DFT results

Within DFT-PBEsol, the neutral Cd vacancy in MgCdTe₂ in Pmn2₁ (pure-element reservoirs, 32-atom supercell) is found to have a defect formation enthalpy ΔH_f of 2.89 eV.
Within DFT-PBEsol, Cu on the Pd site in Mg₂YPd in Cmcm (1-in-6 replacement) is found to have a substitutional energy of 1.40 eV.
Al5InAs6 in P31m was studied in DFT-HSE06 (remark: doubtful), where its electron band mass equals 0.29 m_e.
Within DFT-PBEsol, Ca₃PBrCl₂ in P4/mmm is found to have an atomic volume of 26.3 A^3/atom.
CaY2Pd in P4/mmm was studied in DFT-r2SCAN, where its unit-cell parameter a equals 3.577 Å, its unit cell dimension c equals 9.265 Å, its ρ_calc equals 4.544 g/cm³, its average nearest-neighbor distance equals 3.156 Å and its minimum distance between any two atoms equals 3.016 Å.
Within DFT-r2SCAN, a (10-10)-oriented surface of MgCd₂S₃ in P-3m1 (6.5 Å thick layer) is found to have a specific surface energy of 0.98 J/m^2.
NbRu3Co2Al4 in P4mm was studied in BEEF-vdW, where its density of states N(E) averaged over approximately E_F ± 0.2 eV equals 0.574 states/eV per atom.
Within DFT-r2SCAN, a (11-20)-oriented surface of LaIrZn in P-6m2 (10.8 Å thick layer) is found to have a density of states N(E) averaged over approximately E_F ± 0.2 eV of 0.454 states/eV per atom.
Ti substituting for Nb (site 2 of 2) in MnNb2S4Se2 in P3m1 (1 in 8) was studied in rVV10 (remark: not the ground state; doubtful: the cells may differ in a second way, such as a distortion that only some of them made, so their differences needn't come from the stated change), where its density of states N(E) averaged over approximately E_F ± 0.4 eV equals 0.594 states/eV per atom, its DOS spin polarization near E_F equals -1.72 %, its M_tot per cell equals 12.01 μ_B and its largest local spin magnetic moment μ_spin equals 2.589 μ_B.
TiCoSi in P-62m was studied in DFT-PBEsol, where its ΔE_f equals -0.86 eV/atom.
A (100) film of V5GaAl2 (about 9 Å thick ({110} on the underlying tetragonal axes), with Zn for the outermost Al) was studied in DFT-PBEsol, where its average nearest-neighbor distance equals 2.517 Å, its geometric thickness (center to center of the outermost atoms) equals 7.393 Å and its nearest-neighbor distance between a substituted site and the rest of the film equals 2.540 Å.
Within DFT-r2SCAN, Ti6VRh5 in Cmmm is found to have an atomic volume of 14.6 A^3/atom.
Within DFT-HSE06, CsLiCdTe₂ in I-4m2 is found to have a unit-cell parameter a of 4.667 Å, a unit cell dimension c of 15.88 Å, a ρ_calc of 4.874 g/cm³, an average nearest-neighbor distance of 3.096 Å and a minimum distance between any two atoms of 2.863 Å.
In on the Hg site (site 2 of 4) in MgCd₂Hg₄Te₇ in P1 (1-in-8 replacement) was studied in MACE-MPA-0 (machine-learned potential), where its substitutional energy equals -0.10 eV.
A film, in (110) orientation, of Fe₂Ge (thickness ~11 Å, Ru replacing the outermost Fe atoms) was studied in DFT-HSE06, where its net magnetization equals 1.30 μB/atom.
Within SCAN+rVV10, a neutral Sr interstitial in NaSr4B3N6 in Im-3m (28-atom cell, from the pure elements) (remark: doubtful: it includes the strain energy of another functional's geometry) is found to have a defect formation enthalpy ΔH_f of 5.87 eV.
Sb on the Ti site in Ti₂AlN in P6₃/mmc (1-in-16 replacement) was studied in r2SCAN+D3(BJ), where its density of states N(E) averaged over approximately E_F ± 0.4 eV equals 0.417 states/eV per atom.
Within HISS, NbMoAl2 in P4mm is found to have an atomic volume of 16.1 A^3/atom.
The (010) surface of Pd4Cu3In2 in C2/m (4.0 Å film) was studied in DFT-r2SCAN, where its specific surface energy equals 1.39 J/m^2.
Within rVV10, a neutral Sn-on-S antisite defect (site 1 of 2) in Sn₂SSe₃ in P3m1 (calculated in a cell of 36 atoms) is found to have a theoretical E_gap (HOMO-LUMO) of 0.000 eV.
Y₂Mn₃FeSi₄ in P-4m2 was studied in DFT-r2SCAN, where its unit-cell parameter a equals 3.863 Å and its unit cell dimension c equals 10.48 Å.
Within DFT-r2SCAN, CaY6Se8 in Fm-3m (remark: doubtful) is found to have a density of states N(E) averaged over approximately E_F ± 0.4 eV of 0.402 states/eV per atom.
W on the Cr site in VMo₂CrO₆ in R3 (1-in-4 replacement) was studied in HSEsol (remark: doubtful: the moment doesn't fit the electron count, so bands are partly filled on this k-mesh), where its theoretical E_gap (HOMO-LUMO) equals 0.000 eV, its M_tot per cell equals 2.25 μ_B and its largest local spin magnetic moment μ_spin equals 2.497 μ_B.
Au on the Pt site in L12 Pt₃Al (1-in-24 replacement) was studied in DFT-r2SCAN, where its substitutional energy equals 0.67 eV.